DFT results

| Crystal | Case | Functional | Remark | Activation energy from the adsorbed state [eV] | Barrier height measured from the separated reactants [eV] | Reverse barrier from the adsorbed products [eV] |
|---|---|---|---|---|---|---|
| α-cristobalite SiO2(101) at a hydroxyl coverage of 4.9 nm⁻² (one OH per silanol Si) | reaction Si-O-H* + AlMe3 → Si-O-AlMe2* + CH4 (next cycle's ligand exchange; following O-H* + SiCl4 → O-SiCl3* + HCl and then O-SiCl3* + H2O → O-SiCl2(OH)* + HCl and then O-SiCl2(OH)* + H2O → O-SiCl(OH)2* + HCl and then O-SiCl(OH)2* + H2O → O-Si(OH)3* + HCl; the grafted Si is bonded to one O of the surface), 1.63 nm² cell | HSE06-D3(BJ)//r2SCAN+rVV10 with a ωB97M-V cluster correction | r2SCAN+rVV10 missed its lab check on barriers | 0.63 | -0.55 | 1.73 |